Calculated properties

GGA-PBEsol gives Cu₂ZnPd in Fm3̄m, no. 225 (remark: doubtful: the cell and its end members may not have kept one structure) an energy of mixing from CuZn and CuPd in the Pm-3m structure of -64.17 meV/atom.